Calculated properties

Crystal, Space group, Case, Method, Result
rhombohedral PbNb2O6, R3, "biaxially strained by +1.5% in the (0001) plane, cell otherwise fixed", PBEsol, strain energy 3.332 meV/atom; ⟨σ_∥⟩ (tension positive) 2.990 GPa
tetragonal Sr2FeTaO6, P4/mmm, [100] axis strained uniaxially by +0.8%, SevenNet-0 (machine-learned potential), strain energy 0.693 meV/atom; uniaxial stress (tension positive) 2.090 GPa
rhombohedral GaAl4P2Sb3, R3m, "biaxial ε_∥ = -0.75%, (10-10) plane", PET-MAD-S 1.6 (machine-learned potential), strain energy 1.184 meV/atom; ⟨σ_∥⟩ (tension positive) -0.969 GPa
1T-HfSe2, -, "biaxially strained by +1.5% in the (0001) plane, cell otherwise fixed", PBE+D3(BJ), strain energy 3.936 meV/atom; ⟨σ_∥⟩ (tension positive) 2.042 GPa